Calculated properties

At the HSE level, the neutral phosphorus vacancy (site 5 of 7) in ordered Ga₀.₈₇₅Al₀.₁₂₅P₀.₈₇₅As₀.₁₂₅ (Cm, No. 8) (32-atom supercell, referenced to the pure elements) (remark: doubtful: it includes the strain energy of another functional's geometry) shows an energy of formation of 3.6 eV.

According to r²SCAN, a neutral Mg vacancy (site 2 of 3) in SrMg6Al2 (P4/mmm) (72-atom cell, from the pure elements) has an energy of formation of 0.9 eV.

At the GGA-PBEsol level, the neutral tantalum vacancy (next to 12 Cr, 3 Ga and 1 Ta) in Cr₈GaTa₃ (P3m1, No. 156) (36-atom supercell, referenced to the pure elements) shows an energy of formation of 5.1 eV.

According to vdW-DF3-opt2, neutral hydrogen in an interstitial position in As₄Ni₃PdTiZr₂ (P1, No. 1) (33-atom supercell, referenced to the pure elements) (remark: doubtful: it includes the strain energy of another functional's geometry) has an energy of formation of 0.5 eV.

According to GGA-PBEsol, the neutral germanium vacancy (site 2 of 3) in AgGe₄La₂Pt₃ (P4̄m2, No. 115) (30-atom supercell, referenced to the pure elements) has an energy of formation of 1.8 eV.

At the HSE level, the neutral platinum vacancy in PtSTe (P2₁/m, No. 11) (24-atom supercell, referenced to the pure elements) (remark: doubtful: it includes the strain energy of another functional's geometry) shows an energy of formation of 2.6 eV.

According to SevenNet-0 (machine-learned potential), a neutral gallium antisite on the scandium site (site 2 of 2) in Al₂GaN₆Sc₃ (P3̄m1, No. 164) (48-atom supercell, referenced to the pure elements) has an energy of formation of 3.7 eV.

According to GGA-PBEsol, neutral interstitial magnesium in As₃Mg₄ (I4̄3d, No. 220) (in the magnesium-rich limit, using a cell of 56 atoms) has an energy of formation of 0.5 eV.

At the r²SCAN level, a neutral gallium antisite on the arsenic site (site 1 of 2) in As₂Ga₃Sb (R3, No. 146) (24-atom supercell, referenced to the pure elements) shows an energy of formation of 1.9 eV.

At the r²SCAN level, a neutral Sn vacancy in CsKZnSn (Ama2) (32-atom cell, from the pure elements) shows an energy of formation of 2.2 eV.

According to MACE-MPA-0 (machine-learned potential), a neutral Se vacancy (site 1 of 4) in HfZr2TaSe8 (C2/m) (24-atom cell, from the pure elements) (remark: doubtful: it includes the strain energy of another functional's geometry) has an energy of formation of 3.2 eV.

According to r²SCAN, a neutral B interstitial in CaPd2Zn2 (I4/mmm) (30-atom cell, from the pure elements) has an energy of formation of 1.1 eV.

According to r2SCAN+rVV10, the neutral tantalum vacancy (15-fold site) in Co₃Ta₄ (P6/mmm, No. 191) (in the cobalt-rich limit, using a cell of 28 atoms) has an energy of formation of 3.8 eV.

At the r²SCAN level, a neutral Ge vacancy (site 2 of 4) in Sn5Ge7 (P2) (24-atom cell, Sn-rich) shows an energy of formation of 1.7 eV.

According to r²SCAN, a neutral Pd vacancy in FePd2Cu (P4/mmm) (32-atom cell, from the pure elements) has an energy of formation of 1.9 eV.

According to BEEF-vdW, a neutral Sn vacancy (site 2 of 4) in MgLa2Sn9 (P4/mmm) (24-atom cell, from the pure elements) (remark: doubtful: it includes the strain energy of another functional's geometry) has an energy of formation of 0.9 eV.

At the BEEF-vdW level, the neutral gallium vacancy in CuGaSe₄Zn₂ (R3m, No. 160) (32-atom supercell, referenced to the pure elements) (remark: doubtful: it includes the strain energy of another functional's geometry) shows an energy of formation of -0.8 eV.

According to PET-OMat-S (machine-learned potential), a neutral silver antisite on the tin site (site 2 of 3) in AgAu₃La₂Sn₄ (P4̄m2, No. 115) (30-atom supercell, referenced to the pure elements) has an energy of formation of 0.4 eV.

According to r²SCAN, a neutral Pb vacancy (next to 5 Se and 1 Te) in Pb3SnSe3Te (Amm2) (32-atom cell, from the pure elements) has an energy of formation of 1.7 eV.

According to PET-OMat-S (machine-learned potential), a neutral Ti vacancy (site 1 of 3) in Ti5TaAl2C4 (P-3m1) (48-atom cell, from the pure elements) has an energy of formation of 4.4 eV.

According to HSE, the neutral nitrogen vacancy (site 2 of 5) in Al₅InN₅P (Cm, No. 8) (36-atom supercell, referenced to the pure elements) (remark: doubtful: it includes the strain energy of another functional's geometry) has an energy of formation of 4.8 eV.

According to r²SCAN, neutral hydrogen in an interstitial position in Ni₁₂Y (I4/mmm, No. 139) (26-atom supercell, referenced to the pure elements) has an energy of formation of -0.3 eV.

At the HSE level, the neutral cadmium vacancy in ordered Mg₀.₁₂₅Cd₀.₇₅Zn₀.₁₂₅Se (I4̄m2, No. 119) (32-atom supercell, referenced to the pure elements) (remark: doubtful: it includes the strain energy of another functional's geometry) shows an energy of formation of 4.3 eV.

At the r²SCAN level, a neutral yttrium antisite on the aluminum site (site 2 of 2) in Al₃RhSc₂Si₂Y (Amm2, No. 38) (36-atom supercell, referenced to the pure elements) shows an energy of formation of 2.2 eV.

According to PET-OMat-S (machine-learned potential), the neutral niobium vacancy (site 3 of 5) in Nb₁₄PtV (P4/mmm, No. 123) (32-atom supercell, referenced to the pure elements) has an energy of formation of 2.1 eV.

According to vdW-DF3-opt1, a neutral S vacancy (next to 4 Cd) in PbCd5S3Se3 (Cm) (36-atom cell, from the pure elements) has an energy of formation of 2.6 eV.

According to r²SCAN, neutral interstitial boron in B₃InN₄ (P3m1, No. 156) (32-atom supercell, referenced to the pure elements) has an energy of formation of 0.6 eV.

At the GGA-PBEsol level, a neutral rhodium antisite on the titanium site in ordered Hf₀.₅Ti₀.₅Rh₃ (P4/mmm, No. 123) (32-atom supercell, referenced to the pure elements) shows an energy of formation of 2.7 eV.

According to TM, a neutral Se-on-Te antisite (4-fold site) in BaTeSe (Imm2) (36-atom cell, from the pure elements) (remark: doubtful: it includes the strain energy of another functional's geometry) has an energy of formation of 0.3 eV.

According to vdW-DF2, a neutral N vacancy (next to 2 Al) in InAl2N3 (Imm2) (54-atom cell, from the pure elements) (remark: doubtful: it includes the strain energy of another functional's geometry) has an energy of formation of 3.0 eV.

At the GGA-PBEsol level, a neutral Sc vacancy (site 3 of 3) in Sc5Ag4In (P4/mmm) (40-atom cell, from the pure elements) shows an energy of formation of 1.7 eV.

At the N12 level, a neutral gallium antisite on the gold site (site 4 of 4) in Au₈Ga₂Mg (P1̄, No. 2) (33-atom supercell, referenced to the pure elements) (remark: doubtful: it includes the strain energy of another functional's geometry) shows an energy of formation of 0.1 eV.